DFT-HSE06 predicts that cesium orthoborate (Cs3BO3) (Pbam) has a calculated band gap of 4.03 eV. r2SCAN+rVV10 predicts that C16H30N2O4 (C2) has a nearest neighbours (H–N) of 1.01 Å, a nearest neighbours (C–H) of 1.09 Å and a nearest neighbours (C–O) of 1.23 Å. DFT-r2SCAN gives VCrCo2 (P4/mmm) a colour CIELAB (L*) of 81, a colour CIELAB (a*) of -1, a colour CIELAB (b*) of -1 and a colour CIELAB (C*) of 1. DFT-r2SCAN predicts that Ca3NiIn3Ge2 (P-62m) has an electrons per atom (filled shells, Ge 4s) of 1.5, a band centre from the Fermi level (filled shells, Ge 4s) of -8.13 eV, an electrons per atom (filled shells, Ge 4p) of 3.6 and a band centre from the Fermi level (filled shells, Ge 4p) of -1.95 eV. r2SCAN+U predicts that NiAuF6 (C2/c) has a sizes of spin moments (with spin-orbit coupling, Ni) of 1.66 μB, a sizes of spin moments (with spin-orbit coupling, Au) of 0.36 μB and a net spin moment (with spin-orbit coupling) of 1.02 μB per formula unit. DFT-r2SCAN gives La6MgCo2 (C2/m) a volume of 29.0 Å³/atom. DFT-r2SCAN predicts that SrIr2Sn2 (I4/mmm) has a colour CIELAB (L*) of 78, a colour CIELAB (a*) of -3, a colour CIELAB (b*) of 3 and a colour CIELAB (C*) of 4. DFT-HSE06 predicts that Ba2HfSe2S2 (I4/mmm) has a calculated band gap of 1.40 eV. DFT-r2SCAN gives Ca2RhZn (Amm2) a plasma frequency of 3.78 eV, a rms Fermi velocity of 5.74 ×10⁵ m/s, a resistivity times mean free path of 20.5 ×10⁻¹⁶ Ω m², a lowest plasma frequency of 2.96 eV, a highest plasma frequency of 4.74 eV and a resistivity times mean free path along best axis of 14.2 ×10⁻¹⁶ Ω m². DFT-HSE06 predicts that NbHTe2 (R3m) has a calculated band gap of 1.52 eV. DFT-r2SCAN gives TaNi15Zn4 (P4/mmm) a resistivity times mean free path along worst axis of 35.5 ×10⁻¹⁶ Ω m² and a spin polarisation of current of 19 %. DFT-r2SCAN gives SrRu4Sn6 (I-42m) a states at Fermi level with spin-orbit coupling of 0.57 per eV per atom. DFT-r2SCAN gives Cs3ClF6 (Immm) a volume of 22.7 Å³/atom. DFT-HSE06 predicts that Mn3Sn(PO4)6 (P1) has a sizes of the largest moments within atomic spheres (Mn) of 2.58 μB and a sizes of the largest moments within atomic spheres (O) of 0.21 μB. r2SCAN+rVV10 gives Sn3Te2I2 (C2/m) a formation energy of -0.36 eV/atom. DFT-r2SCAN predicts that MnCuAuGa (F-43m) has a states at the Fermi level of 0.33 per eV per atom. DFT-r2SCAN gives CaHf2F11 (Ibam) an electrons per atom (filled shells, Hf 5d) of 1.4, a band centre from the Fermi level (filled shells, Hf 5d) of -2.80 eV, an electrons per atom (filled shells, F 2p) of 5.5 and a band centre from the Fermi level (filled shells, F 2p) of -1.54 eV. r2SCAN+rVV10 predicts that CsAuBr4 (P21/c) has a nearest neighbours (Au–Br) of 2.44 Å and a nearest neighbours (Cs–Br) of 3.61 Å. DFT-r2SCAN predicts that Ti2Nb2Mo3 (C2/m) has a shear modulus of 58.0 GPa, a Young's modulus of 158 GPa, a Poisson ratio of 0.36, a density of 8.21 g/cm³, a hydrostatic bulk modulus of 189 GPa and a universal anisotropy index of 0.89. DFT-r2SCAN predicts that SrCa4Pt2 (P21/m) has a formation energy of -0.66 eV/atom. r2SCAN+rVV10 predicts that Na3Tb2YTe6 (C2/m) has a volume of 31.1 Å³/atom. r2SCAN+rVV10 predicts that BaAgSb (P63/mmc) has an energy above hull of 0.0 meV/atom, a cohesive energy of 3.66 eV/atom, a density of 6.52 g/cm³ and a formation energy with spin-orbit coupling of -0.926 eV/atom. DFT-r2SCAN gives ilmenite silver antimonate a hole mass (in the ab plane) of 3.6 m_e and a hole mass (along c) of 1.5 m_e. r2SCAN+rVV10 predicts that Pd(AsF6)2 (P-1) has an electron mass within layers of 18 m_e, an electron density of states mass of 15 m_e, an effective density of conduction states at 300 K of 1.5e+21 per cm³, a distance to the next conduction band of its spin of 0.00 eV, a hole mass of 16 m_e and a hole mass within layers of 11 m_e.